Computed values

- Au3Sn [P63/mmc]: optPBE-vdW atomic volume 20 Å^3/atom